At the r2SCAN on r2SCAN+rVV10 cells level, a-La$_2$Hf$_2$O$_7$ (remark: a learned potential made the glass) shows a static dielectric constant of 21.91 and an electronic dielectric constant of 4.13.
At the r2SCAN on r2SCAN+rVV10 cells level, a-Na$_2$Si$_2$O$_5$ (remark: a learned potential made the glass) shows a static dielectric constant of 5.92 and an electronic dielectric constant of 2.27.